First-principles data

## YZnAsO (R-3m)
r²SCAN results
remark: doubtful
me*: 0.36 m0